DFT results

According to r²SCAN, NiGe₃P₄ in I4̄2m has a mean phonon frequency of 257 cm-1, a Debye temperature of the mean phonon frequency of 493 K, a widest phonon gap of 69 cm-1, a zero point energy of 47.8 meV/atom and an isochoric specific heat at 298 K of 0.431 J/(g K). According to r2SCAN+rVV10, chalcopyrite MgSnAs₂ in I4̄2d has a mean phonon frequency (Mg) of 244 cm-1, a mean phonon frequency (Sn) of 135 cm-1 and a mean phonon frequency (As) of 160 cm-1. According to r²SCAN, Ba₄Ti₃O₁₀ in Fmm2 has a mean phonon frequency (Ba) of 115 cm-1, a mean phonon frequency (Ti) of 303 cm-1 and a mean phonon frequency (O) of 378 cm-1. At the r2SCAN+rVV10 level, Ba₂AgP in R3̄m shows a mean phonon frequency (Ba) of 79 cm-1, a mean phonon frequency (Ag) of 51 cm-1 and a mean phonon frequency (P) of 183 cm-1. At the r²SCAN level, Ca2VO3(AsO4) in Cm shows a mean phonon frequency (Ca) of 219 cm-1, a mean phonon frequency (V) of 421 cm-1, a mean phonon frequency (As) of 329 cm-1 and a mean phonon frequency (O) of 437 cm-1. According to r2SCAN+U, GaVO₃ in Cmcm has a mean phonon frequency (Ga) of 253 cm-1, a mean phonon frequency (V) of 291 cm-1 and a mean phonon frequency (O) of 486 cm-1. At the r2SCAN+rVV10 level, BrCl in Cmcm shows a mean phonon frequency (Br) of 105 cm-1 and a mean phonon frequency (Cl) of 169 cm-1. According to r2SCAN+U, SrNi3(CO3)4 in R32 has a mean phonon frequency (Sr) of 147 cm-1, a mean phonon frequency (Ni) of 212 cm-1, a mean phonon frequency (C) of 1013 cm-1 and a mean phonon frequency (O) of 531 cm-1. According to r²SCAN, SrAg₂SnS₄ in I222 has a mean phonon frequency (Ag) of 76 cm-1, a mean phonon frequency (Sr) of 79 cm-1, a mean phonon frequency (Sn) of 146 cm-1 and a mean phonon frequency (S) of 220 cm-1. At the r2SCAN+rVV10 level, PH₄Br in P4/nmm shows a mean phonon frequency (P) of 265 cm-1, a mean phonon frequency (H) of 1289 cm-1 and a mean phonon frequency (Br) of 77 cm-1. At the r2SCAN+U level, Sr₂FeAsO₆ in Fm3̄m shows a mean phonon frequency (Sr) of 141 cm-1, a mean phonon frequency (Fe) of 247 cm-1, a mean phonon frequency (As) of 306 cm-1 and a mean phonon frequency (O) of 407 cm-1. At the r²SCAN level, DyCuS₂ in Pnma shows a mean phonon frequency (Dy) of 104 cm-1, a mean phonon frequency (Cu) of 102 cm-1 and a mean phonon frequency (S) of 247 cm-1.